Computed values

Compound, System, Functional, Remark, Result
isolated slab with 8 metal-atom layers built from bulk ferroelectric Pca21 Hf0.5Zr0.5O2 in the (011) orientation, "polarization along the c axis, alternating Hf/Zr layers, coverage of 3 H2O per 37 Å² on each surface", one-shot HSE06 on r²SCAN+rVV10 orbitals and geometries, "the same calculation in r2SCAN+rVV10 missed its lab check; includes the effect of the field from its faces' net charge; rough, as the bare film leaves this phase", adsorption energy per H2O relative to the bare film (negative if favorable) -0.919 eV
isolated slab with 6 metal-atom layers built from bulk ferroelectric Pca21 HfO2 in the (001) orientation, "polar c axis, 1×2 supercell, 1 F⁻ adsorbed on the positive surface and as many O replaced by F on the negative surface per 52 Å² cell", HSE06 on r²SCAN+rVV10 geometries, "not checked against measurements; includes the effect of the field from its faces' net charge; rough, as the bare film leaves this phase", "formation energy per surface charge pair from the bare film and HF, with H2O as byproduct (negative values are favorable) 0.345 eV"
isolated slab with 8 metal-atom layers built from bulk ferroelectric Pca21 ZrO2 in the (011) orientation, "c as the polar axis, uptake of 1 H2O per surface in a 38 Å² cell", r²SCAN on r²SCAN+rVV10 geometries, "the same calculation in r2SCAN+rVV10 missed its lab check; includes the effect of the field from its faces' net charge; it may have no barrier to the lower form; rough, as the bare film leaves this phase; only metastable", adsorption energy per H2O relative to the bare film (negative if favorable) -0.903 eV